Crystal & System & Theory & Remark & Shortest H–Rh bond length between adsorbate and surface [Å] & Intramolecular H–H bond length of the adsorbed species [Å] \\
\hline
H2 adsorbed on Rh(211) precovered with 2.8 CH2CHCH2 per nm² & 1.07 nm² cell & rev-vdW-DF2 & an adsorbed state may be short-lived; it may split as it lands & 1.68 & 0.94 \\